First-principles data

We ran vdW-DF-C09 on S substituting for I in CaMn2I6 (space group P-31m) (1 in 18) and found that its total magnetic moment per cell is 29 μ_B and its maximum local spin moment is 4.457 μ_B.
We ran DFT-PBEsol on the neutral Cd vacancy (site 2 of 2) in CdO (space group Pmmn, #59) (calculated in a cell of 24 atoms) and found that its total magnetic moment per cell is 2 μ_B and its maximum local spin moment is 0.347 μ_B.
We ran MS0 on a neutral P vacancy (site 2 of 3) in Ga4P3Sb (space group R3m) (32-atom cell) (remark: doubtful) and found that its total magnetic moment per cell is 0.333 μ_B and its maximum local spin moment is 0.032 μ_B.
We ran DFT-r2SCAN on the neutral Al vacancy (site 1 of 3) in ordered In<sub>0.5</sub>Ga<sub>0.125</sub>Al<sub>0.375</sub>P (space group Pm, #6) (calculated in a cell of 32 atoms) (remark: doubtful: the moment doesn't fit the electron count, so bands are partly filled on this k-mesh) and found that its total magnetic moment per cell is 1.556 μ_B and its maximum local spin moment is 0.338 μ_B.
We ran r2SCAN+D3(BJ) on Ta at the Se position in beta-GaSe (space group P6<sub>3</sub>/mmc, #194) (site fraction 1/16) and found that its total magnetic moment per cell is 1 μ_B and its maximum local spin moment is 0.616 μ_B.
We ran PBEsol+U on Pb at the Fe position in KFeO<sub>2</sub> (space group I-42d, #122) (site fraction 1/8) and found that its total magnetic moment per cell is 4 μ_B and its maximum local spin moment is 4.063 μ_B.
When Nb at the Sn position in Ruddlesden–Popper Ba<sub>3</sub>Sn<sub>2</sub>O<sub>7</sub> (site fraction 1/4) is calculated with DFT-r2SCAN (remark: doubtful: the moment doesn't fit the electron count, so bands are partly filled on this k-mesh), the total magnetic moment per cell is 0.875 μ_B and the maximum local spin moment is 0.463 μ_B.
We ran DFT-r2SCAN on Cr at the Hf position in tetragonal HfO<sub>2</sub> (site fraction 1/8) and found that its total magnetic moment per cell is 2 μ_B and its maximum local spin moment is 1.730 μ_B.
When Cr at the Ti position (site 1 of 2) in HfTi<sub>2</sub>NbN<sub>4</sub> (space group P4mm, #99) (site fraction 1/8) is calculated with HSE12s (remark: doubtful: the k-mesh, or the interpolation on it, may be too coarse), the total magnetic moment per cell is 2.756 μ_B.
We ran DFT-PBEsol on the neutral Si vacancy (site 5 of 6) in GeSi<sub>5</sub> (space group R3, #146) (calculated in a cell of 48 atoms) (remark: doubtful) and found that its total magnetic moment per cell is 0.123 μ_B and its maximum local spin moment is 0.009 μ_B.
We ran r2SCAN+rVV10 on the neutral Rb vacancy in Rb<sub>2</sub>MnSe<sub>2</sub> (space group Ibam, #72) (calculated in a cell of 30 atoms) (remark: not the ground state) and found that its total magnetic moment per cell is 29 μ_B and its maximum local spin moment is 4.415 μ_B.
When Ir at the Pb position in beta-PbO (site fraction 1/16) is calculated with DFT (LDA), the total magnetic moment per cell is 1 μ_B and the maximum local spin moment is 0.650 μ_B.
When Sr at the K position (6-fold site) in K<sub>3</sub>ReH<sub>6</sub> (space group Fm-3m, #225) (site fraction 1/12) is calculated with DFT-PBEsol, the total magnetic moment per cell is 7.001 μ_B and the maximum local spin moment is 1.660 μ_B.
When Pb at the Te position (6-fold site) in Te<sub>4</sub>O<sub>9</sub> (space group R-3, #148) (site fraction 1/8) is calculated with DFT (LDA) (remark: doubtful: the moment doesn't fit the electron count, so bands are partly filled on this k-mesh), the total magnetic moment per cell is 0.666 μ_B and the maximum local spin moment is 0.040 μ_B.
We ran DFT-r2SCAN on neutral antisite Mo on the In sublattice in In<sub>2</sub>SnMoO<sub>8</sub> (space group Cmmm, #65) (calculated in a cell of 24 atoms) (remark: doubtful: the moment doesn't fit the electron count, so bands are partly filled on this k-mesh) and found that its total magnetic moment per cell is 2.016 μ_B and its maximum local spin moment is 0.912 μ_B.
We ran AM05 on As at the S position in Y<sub>2</sub>S<sub>2</sub>Se (space group Immm, #71) (site fraction 1/14) and found that its total magnetic moment per cell is 0.998 μ_B and its maximum local spin moment is 0.288 μ_B.